Simulation summary

* Cs4Hg2PAs (P-6m2): r2SCAN+SOC density of states within about 0.2 eV of the Fermi level 0.658 states/eV per atom
* Nb4InC2S (P-6m2): r2SCAN-L density of states within about 0.2 eV of the Fermi level 0.409 states/eV per atom
* Cu3SnTe4 (I-42m): r2SCAN+SOC density of states within about 0.2 eV of the Fermi level 0.422 states/eV per atom
* Ta3Mo2 (I4/mmm): DFT (r2SCAN) density of states within about 0.2 eV of the Fermi level 0.882 states/eV per atom, Drude plasma energy (mean over directions) 7.062 eV, Drude plasma energy (in the basal plane) 7.499 eV, Drude plasma energy (along c) 6.095 eV, resistivity times mean free path, ρλ (mean over directions) 6.735 10⁻¹⁶ Ω m², resistivity times mean free path, ρλ (in the basal plane) 5.885 10⁻¹⁶ Ω m²
* Rh2CuSi (P4/mmm): hybrid DFT (HSE06) density of states within about 0.2 eV of the Fermi level 0.281 states/eV per atom, mean Fermi velocity 6.582 10⁵ m/s
* zirconium ditelluride (ZrTe2) (R-3m): r2SCAN+rVV10 density of states within about 0.2 eV of the Fermi level 0.216 states/eV per atom, mean Fermi velocity 4.318 10⁵ m/s
* anti-NiAs-type niobium nitride, external pressure of 10 GPa: hybrid DFT (HSE06) density of states within about 0.2 eV of the Fermi level 0.127 states/eV per atom
* MgCrBr6 (R-3): hybrid DFT (HSE06) density of states within about 0.2 eV of the Fermi level 0.430 states/eV per atom, spin polarisation near the Fermi level 98.26 %, elastic constant C11 44.64 GPa, elastic constant C12 18.87 GPa, elastic constant C13 18.90 GPa, elastic constant C33 56.38 GPa
* AgGeNO (Pmmn): hybrid DFT (HSE06) (remark: doubtful: it relaxed to a cell whose proportions differ from the given one's by over 8%) density of states within about 0.2 eV of the Fermi level 0.034 states/eV per atom, shear modulus (Hill average) 51.84 GPa, Young's modulus (Hill average) 135.2 GPa, Poisson's ratio (Hill average) 0.304, longitudinal speed of sound in a polycrystal 4.924 km/s, transverse speed of sound in a polycrystal 2.615 km/s
* CaZn2SnSi (I-4m2): DFT-PBEsol density of states within about 0.2 eV of the Fermi level 0.162 states/eV per atom, Drude plasma energy (mean over directions) 5.349 eV, Drude plasma energy (in the basal plane) 6.410 eV, Drude plasma energy (along c) 1.916 eV, resistivity times mean free path, ρλ (mean over directions) 18.30 10⁻¹⁶ Ω m², resistivity times mean free path, ρλ (in the basal plane) 12.89 10⁻¹⁶ Ω m²
* SrLaCdIn (F-43m): HSE12s density of states within about 0.2 eV of the Fermi level 0.488 states/eV per atom, mean Fermi velocity 4.602 10⁵ m/s
* L12 ZnPt3, in the CoPt3 lattice: WC (remark: doubtful) density of states within about 0.2 eV of the Fermi level 0.888 states/eV per atom, mean Fermi velocity 4.111 10⁵ m/s
* MgPtSi (P4/nmm), in the MgNiSi lattice: AM05 density of states within about 0.2 eV of the Fermi level 0.362 states/eV per atom
* RuNi3Ge2 (P4mm): DFT (LDA) density of states within about 0.2 eV of the Fermi level 0.792 states/eV per atom
* MgAuIn (F-43m): hybrid DFT (HSE06) density of states within about 0.2 eV of the Fermi level 0.349 states/eV per atom, mean Fermi velocity 12.24 10⁵ m/s, shear modulus (Hill average) 20.84 GPa, Young's modulus (Hill average) 56.80 GPa, elastic constant C11 95.62 GPa, elastic constant C12 55.83 GPa
* Ba3PtAu2As3 (R32): DFT (r2SCAN) density of states within about 0.2 eV of the Fermi level 0.188 states/eV per atom
* MoPt2 (Immm), ε_biax = +1.6% in the (100) plane: r2SCAN+SOC density of states within about 0.2 eV of the Fermi level 0.616 states/eV per atom, mean Fermi velocity 4.982 10⁵ m/s, energy relative to the unstrained cell 13.22 meV/atom, mean in-plane stress, positive in tension 8.589 GPa
* CaPd2Sn (R-3m), [1-100] axis strained by +4.5%, remaining dimensions unchanged: LDA (VWN) density of states within about 0.2 eV of the Fermi level 0.512 states/eV per atom, mean Fermi velocity 6.968 10⁵ m/s
* Au3Ga2B (Pmm2), in the Ir3Ga2B lattice: DFT-PBEsol density of states within about 0.2 eV of the Fermi level 0.297 states/eV per atom, Drude plasma energy (mean over directions) 6.059 eV, resistivity times mean free path, ρλ (mean over directions) 11.47 10⁻¹⁶ Ω m²
* LaGaSiN (P4/nmm): HISS density of states within about 0.2 eV of the Fermi level 0.308 states/eV per atom
* YFe2Ga2C (P4/mmm), -3% biaxial strain in the (001) plane: SOGGA density of states within about 0.2 eV of the Fermi level 0.562 states/eV per atom, energy relative to the unstrained cell 34.46 meV/atom, mean in-plane stress, positive in tension -14.75 GPa
* HfNb2VC4 (P4/mmm): r2SCAN+SOC density of states within about 0.2 eV of the Fermi level 0.419 states/eV per atom
* ZrTi3 (Cmcm): DFT-PBEsol density of states within about 0.2 eV of the Fermi level 1.214 states/eV per atom
* Mo4AlSiN2 (P-6m2): r2SCAN+rVV10 density of states within about 0.2 eV of the Fermi level 0.822 states/eV per atom
* VCo3Ga2 (P4/mmm): MS2 density of states within about 0.2 eV of the Fermi level 0.598 states/eV per atom
* Ti4RuCu3 (P4mm): hybrid DFT (HSE06) density of states within about 0.2 eV of the Fermi level 0.480 states/eV per atom
* ZrSn2Ga (I4/mmm): DFT (LDA) density of states within about 0.2 eV of the Fermi level 0.680 states/eV per atom, mean Fermi velocity 4.423 10⁵ m/s, elastic constant C11 98.99 GPa, elastic constant C12 103.2 GPa, elastic constant C13 70.47 GPa, elastic constant C33 130.0 GPa
* LaAuSi2 (R-3m): r2SCAN+rVV10 density of states within about 0.2 eV of the Fermi level 0.165 states/eV per atom, mean Fermi velocity 4.990 10⁵ m/s
* HfTi3CN3 (Pm-3m): r2SCAN+rVV10 density of states within about 0.2 eV of the Fermi level 0.344 states/eV per atom
* RbReCl6 (R-3), ε_biax = +1% in the (10-10) plane: DFT (r2SCAN) density of states within about 0.2 eV of the Fermi level 0.532 states/eV per atom, spin polarisation near the Fermi level 100 %, largest spin moment on one atom 1.414 μB, energy relative to the unstrained cell 0.409 meV/atom, mean in-plane stress, positive in tension 0.231 GPa
* SrPbCu2As2 (P-3m1): MN12-SX density of states within about 0.2 eV of the Fermi level 0.088 states/eV per atom
* RhAl3 (P6_3/mmc): DFT (r2SCAN) density of states within about 0.2 eV of the Fermi level 0.170 states/eV per atom